Simulation summary

Compound	Space group	Functional	Remark	E_form [eV/atom]	expt.
Mg₄Ir₂GeSi	No. 187	r2SCAN	-	-0.58	-
Ag₅F₃Br₂	No. 12	r2SCAN	-	-0.92	-
Sc₄TaP₅	No. 71	LDA	doubtful: it includes the strain energy of another functional's geometry	-1.43	-
V₃B₃C	No. 63	r2SCAN	-	-0.79	-
Si6CGe5	C2	rSCAN	doubtful: it includes the strain energy of another functional's geometry	0.11	-
Al₂Ga₃NP₄	No. 5	PBEsol	-	-0.51	-
La₆Co₂N	No. 12	PBEsol	-	-0.32	-
ScAgAl	No. 190	PET-OMAD-S (machine-learned potential)	doubtful	-0.40	-
In₃Al₃NP₅	No. 156	PBEsol	-	-0.29	-
LiSnAs	No. 166	PET-OMat-S (machine-learned potential)	-	-0.39	-
ThPtIn	No. 189	N12	doubtful: it includes the strain energy of another functional's geometry	-0.99	-
Li₂TaO₃	No. 12	HSE06	-	-2.48	-
Ag₂In₂GeO₆	No. 12	r2SCAN	-	-1.36	-
RbHS	No. 11	PBEsol+D3(BJ)	doubtful: it includes the strain energy of another functional's geometry	-0.95	RbHS (R-3m): formation enthalpy = -62.4 kcal/mol, or -0.902 eV/atom (298 K)
K₂Sn₄SeS₇	No. 1	r2SCAN	-	-0.76	-
TiAu2	I4/mmm	SOGGA	doubtful: it includes the strain energy of another functional's geometry	-0.47	-
RbCl₂	No. 139	r2SCAN	-	-1.54	-
CsBi₂F₇	No. 65	OFR2	doubtful: it includes the strain energy of another functional's geometry	-2.49	-
La₃Pt₂Si₄	No. 12	r2SCAN+SOC	-	-1.13	-
Sb₂Te₅	No. 12	r2SCAN+D3(BJ)	-	0.02	-
ZnWS₄	No. 15	LDA	doubtful: it includes the strain energy of another functional's geometry	-0.53	-
SrAuP	No. 47	MACE-MPA-0 (machine-learned potential)	-	-0.80	-
Sr2Sb2Te	I4/mmm	PBEsol	-	-1.04	-
Ba₃Sr	No. 187	HSE06	doubtful: it includes the strain energy of another functional's geometry	0.02	-